1. intermetallic Sr3Cu8Zn3 in #71: r2SCAN colour CIELAB (L*) 85, colour CIELAB (a*) 1, colour CIELAB (b*) 9, colour CIELAB (C*) 9
2. intermetallic Cu5Zn2Ga2 in #12: r2SCAN colour CIELAB (L*) 84, colour CIELAB (a*) 4, colour CIELAB (b*) 8, colour CIELAB (C*) 9
3. Ba2Pt4CuGa3 in P-4m2: r2SCAN colour CIELAB (L*) 77, colour CIELAB (a*) 1, colour CIELAB (b*) 7, colour CIELAB (C*) 7
4. intermetallic Na2HgPb in #216: r2SCAN colour CIELAB (L*) 85, colour CIELAB (a*) -7, colour CIELAB (b*) 4, colour CIELAB (C*) 8